DFT results

Formula  Symmetry  System  Theory  Remark  Lowest zone-center optical phonon frequency (negative if imaginary) [cm^-1]
CoGaPdTi  No. 216  -  HSE12s  -  171.9
Al$_{4}$AsP$_{3}$  No. 115  (001) in-plane biaxial strain of +2%  MACE-MPA-0 (machine-learned potential)  -  106.2
AgGaSe$_{2}$  No. 166  -  MACE-MPA-0 (machine-learned potential)  -  61.25
BaGa$_{2}$In$_{2}$  No. 139  external pressure of 6 GPa  HSE06 hybrid DFT  -  28.01
Nb$_{5}$Ta  No. 65  -  HSE06 hybrid DFT  -  111.0
Mn$_{3}$Si  No. 194  cell parameters taken from Mn$_{3}$Ge  r2SCAN meta-GGA  doubtful  101.1
CuIrTi  No. 63  cell parameters taken from ZrIrCu  HSE06 hybrid DFT  -  52.77
Ni$_{2}$Sc$_{3}$Zn  No. 123  (100) in-plane biaxial strain of +1.2%  DFT (PBEsol)  -  92.67